Computed values

pristine CoSi2(111) terminated by a complete Si–Co–Si triple layer, surface Co atom (bonded to 7 Si, and to Si of the adsorbate; 0.4 Å below the adsorbate-free surface's top heavy atom) beside reacted SiMeCl3 (split into CH3Cl2Si (on Co and Si) and Cl (on Co and Si)), surface coverage 0.91 nm⁻² by PBEsol ΔSCF on r2SCAN+rVV10 geometries (remark: its lab check passed, but had no case like this; its calibration, in a metal, may not carry over; other products may be lower) -> core-level Co 2p3/2 binding energy (from the Fermi level, calibrated to one measured line) 778.83 eV
pristine cobalt (0001) substrate, surface Co atom (bonded to 9 Co, and to Si of the adsorbate; level with the adsorbate-free surface's top heavy atom; one of 3 alike) beside reacted SiH2I2 (split into SiH (on Co), H (on Co) and 2 × I (on Co)), surface coverage 1.19 nm⁻² by RPBE ΔSCF on r2SCAN+rVV10 geometries (remark: its lab check passed, but had no case like this; its calibration, in a metal, may not carry over; other products may be lower; about the mean of a spin-split line) -> core-level Co 2p3/2 binding energy (from the Fermi level, calibrated to one measured line) 778.17 eV